{"compound": "tetragonal CaMnFeSi₂ (calcium manganese iron silicide)", "space_group": "I4̄m2", "system": "(100)-oriented surface, 7.7 Å thick film", "method": "HSE06 hybrid DFT", "D(E) averaged from about 0.2 eV below to about 0.2 eV above EF [states/eV per atom]": 0.353, "maximum local spin moment [μ_B]": 3.808}
{"compound": "YSc4Pd5", "space_group": "P4/mmm", "system": "(101) surface, 13.0 Å film", "method": "SOGGA", "D(E) averaged from about 0.2 eV below to about 0.2 eV above EF [states/eV per atom]": 0.657}
{"compound": "Ba2Sc2Sb2P", "space_group": "I4/mmm", "system": "(100) surface, 12.3 Å film", "method": "r²SCAN+SOC", "D(E) averaged from about 0.2 eV below to about 0.2 eV above EF [states/eV per atom]": 0.595}
{"compound": "tetragonal ordered Zr₀.₂₅Ti₀.₇₅N", "space_group": "I4/mmm", "method": "EV93", "D(E) averaged from about 0.2 eV below to about 0.2 eV above EF [states/eV per atom]": 0.429}
{"compound": "Hf3Zr2C2N3", "space_group": "I4mm", "system": "(110) surface, 6.8 Å film", "method": "r²SCAN+SOC", "D(E) averaged from about 0.2 eV below to about 0.2 eV above EF [states/eV per atom]": 0.226}
{"compound": "orthorhombic Mg-Rh-In compound Mg₂Rh₃In", "space_group": "Cmmm", "method": "r2SCAN meta-GGA", "D(E) averaged from about 0.2 eV below to about 0.2 eV above EF [states/eV per atom]": 0.371}
{"compound": "LaSnSe", "space_group": "P4/nmm", "system": "(100) surface, 16.7 Å film", "method": "HSE12", "remark": "doubtful", "D(E) averaged from about 0.2 eV below to about 0.2 eV above EF [states/eV per atom]": 0.253}
{"compound": "C40 TaGe₂ (112̄0) surface", "system": "6.6 Å thick film", "method": "r2SCAN meta-GGA", "D(E) averaged from about 0.2 eV below to about 0.2 eV above EF [states/eV per atom]": 0.451}
{"compound": "tetragonal Cr-Fe-Ir compound CrFe₃Ir₄ (100) surface", "space_group": "I4/mmm", "system": "9.3 Å thick film", "method": "GGA-PBEsol", "remark": "doubtful", "D(E) averaged from about 0.2 eV below to about 0.2 eV above EF [states/eV per atom]": 1.146, "spin polarisation near the Fermi level [%]": -4.37, "maximum local spin moment [μ_B]": 2.706}
{"compound": "cubic Rh₂NiGe (rhodium nickel germanide)", "space_group": "Fm3̄m", "method": "SOGGA", "D(E) averaged from about 0.2 eV below to about 0.2 eV above EF [states/eV per atom]": 1.201, "mean Fermi speed [10⁵ m/s]": 2.029, "spin polarisation near the Fermi level [%]": -59.35, "maximum local spin moment [μ_B]": 0.542}
{"compound": "rhombohedral Pd₃AuSn₂Sb₆ (palladium gold tin antimonide)", "space_group": "R3̄", "system": "(0001)-oriented surface, 3.8 Å thick film", "method": "r2SCAN meta-GGA", "D(E) averaged from about 0.2 eV below to about 0.2 eV above EF [states/eV per atom]": 0.382}
{"compound": "orthorhombic VNiSi (vanadium nickel silicide)", "space_group": "Pnma", "system": "(100)-oriented surface, 14.8 Å thick film", "method": "rev-vdW-DF2", "D(E) averaged from about 0.2 eV below to about 0.2 eV above EF [states/eV per atom]": 0.972}
{"compound": "monoclinic Ta-Pt compound TaPt₅ (110) surface", "space_group": "C2/m", "system": "14.1 Å thick film", "method": "HSE06 hybrid DFT", "D(E) averaged from about 0.2 eV below to about 0.2 eV above EF [states/eV per atom]": 0.451}
{"compound": "tetragonal UAsTe (100) surface", "space_group": "P4/nmm", "system": "4.1 Å thick film", "method": "r2SCAN meta-GGA", "remark": "doubtful: the cell isn't fully relaxed", "D(E) averaged from about 0.2 eV below to about 0.2 eV above EF [states/eV per atom]": 0.860, "spin polarisation near the Fermi level [%]": 89.45, "maximum local spin moment [μ_B]": 2.630}
{"compound": "Ti5Ru4Rh", "space_group": "P4/mmm", "system": "(110) surface, 6.5 Å film", "method": "HSE12", "D(E) averaged from about 0.2 eV below to about 0.2 eV above EF [states/eV per atom]": 0.456}
{"compound": "tetragonal Sc-W compound ScW", "space_group": "P4/nmm", "method": "SG4", "D(E) averaged from about 0.2 eV below to about 0.2 eV above EF [states/eV per atom]": 0.842, "mean Fermi speed [10⁵ m/s]": 3.144}
{"compound": "tetragonal Sr-Hf-Pd compound SrHfPd₂ (110) surface", "space_group": "P4/mmm", "system": "9.6 Å thick film", "method": "GGA-PBEsol", "D(E) averaged from about 0.2 eV below to about 0.2 eV above EF [states/eV per atom]": 0.693}
{"compound": "RuCo3Ni3", "space_group": "R3m", "system": "(11-20) surface, 6.3 Å film", "method": "GGA-PBEsol", "D(E) averaged from about 0.2 eV below to about 0.2 eV above EF [states/eV per atom]": 1.440, "spin polarisation near the Fermi level [%]": -55.76, "maximum local spin moment [μ_B]": 1.901}
{"compound": "rhombohedral Y₃Se₂ (yttrium selenide)", "space_group": "R3̄c", "system": "(101̄1)-oriented surface, 11.3 Å thick film", "method": "r²SCAN+D3(BJ)-ATM", "D(E) averaged from about 0.2 eV below to about 0.2 eV above EF [states/eV per atom]": 0.787}
{"compound": "hexagonal Cu₃Si (copper silicide)", "space_group": "P6₃/mmc", "system": "(0001)-oriented surface, 10.2 Å thick film", "method": "r2SCAN meta-GGA", "D(E) averaged from about 0.2 eV below to about 0.2 eV above EF [states/eV per atom]": 0.362}
{"compound": "cubic Hf-Ir-Cu-Al compound HfIrCuAl (110) surface", "space_group": "F4̄3m", "system": "11.0 Å thick film", "method": "r2SCAN meta-GGA", "D(E) averaged from about 0.2 eV below to about 0.2 eV above EF [states/eV per atom]": 0.481}
{"compound": "Pt5PdCu4", "space_group": "P4/mmm", "system": "(110) surface, 7.7 Å film", "method": "HISS", "remark": "doubtful", "D(E) averaged from about 0.2 eV below to about 0.2 eV above EF [states/eV per atom]": 0.384}
{"compound": "SrPt₂CuSi₂ (strontium platinum copper silicide)", "system": "slab cut parallel to the (101̄0) plane, roughly 11 angstroms thick, using the ordered phase's crystallographic axes, outermost platinum atoms replaced by palladium", "method": "r2SCAN meta-GGA", "remark": "doubtful", "D(E) averaged from about 0.2 eV below to about 0.2 eV above EF [states/eV per atom]": 0.334}
{"compound": "trigonal ordered LaAgSi₀.₅Sn₀.₅ (112̄0) surface", "space_group": "P3m1", "system": "7.0 Å thick film", "method": "GGA-PBEsol", "D(E) averaged from about 0.2 eV below to about 0.2 eV above EF [states/eV per atom]": 0.684}
{"compound": "trigonal Y-Ga-Al compound YGa₃Al₂ (112̄0) surface", "space_group": "P3̄m1", "system": "11.3 Å thick film", "method": "WC", "D(E) averaged from about 0.2 eV below to about 0.2 eV above EF [states/eV per atom]": 0.532}
{"compound": "Mg5Rh4Pd", "space_group": "P4/mmm", "system": "(110) surface, 8.8 Å film", "method": "GGA-PBEsol", "remark": "doubtful", "D(E) averaged from about 0.2 eV below to about 0.2 eV above EF [states/eV per atom]": 0.735}
{"compound": "SrRhAs", "space_group": "P213", "system": "(001) surface, 6.5 Å film", "method": "GGA-PBEsol", "D(E) averaged from about 0.2 eV below to about 0.2 eV above EF [states/eV per atom]": 0.640}
{"compound": "hexagonal ordered Nb₂CSi₀.₅Ge₀.₅", "space_group": "P6̄m2", "method": "GGA-PBEsol", "D(E) averaged from about 0.2 eV below to about 0.2 eV above EF [states/eV per atom]": 0.388, "Voigt–Reuss–Hill shear modulus [GPa]": 105.2, "VRH-averaged elastic modulus E [GPa]": 270.9, "elastic constant C11 [GPa]": 308.1, "elastic constant C12 [GPa]": 138.1, "elastic constant C13 [GPa]": 181.1}
{"compound": "tetragonal Zr₄RhGe (zirconium rhodium germanide)", "space_group": "I422", "system": "(100)-oriented surface, 9.8 Å thick film", "method": "HSE06 hybrid DFT", "D(E) averaged from about 0.2 eV below to about 0.2 eV above EF [states/eV per atom]": 0.836}
{"compound": "Ti2Ni3Cu3", "space_group": "R32", "system": "(10-10) surface, 9.8 Å film", "method": "GGA-PBEsol", "D(E) averaged from about 0.2 eV below to about 0.2 eV above EF [states/eV per atom]": 0.683}
{"compound": "orthorhombic Mn-Ni compound MnNi₅", "space_group": "Cmmm", "method": "GGA-PBEsol", "D(E) averaged from about 0.2 eV below to about 0.2 eV above EF [states/eV per atom]": 1.166, "spin polarisation near the Fermi level [%]": -19.05, "Voigt–Reuss–Hill shear modulus [GPa]": 105.7, "VRH-averaged elastic modulus E [GPa]": 271.3, "maximum local spin moment [μ_B]": 3.047, "Poisson's ratio (Voigt–Reuss–Hill average)": 0.284}
{"compound": "Co-Pt-Ni compound Co₃Pt₂Ni₄", "system": "slab cut parallel to the (100) plane, roughly 11 angstroms thick, using the ordered phase's crystallographic axes, outermost nickel atoms replaced by iron", "method": "GGA-PBEsol", "D(E) averaged from about 0.2 eV below to about 0.2 eV above EF [states/eV per atom]": 1.126, "spin polarisation near the Fermi level [%]": -64.45, "maximum local spin moment [μ_B]": 3.072}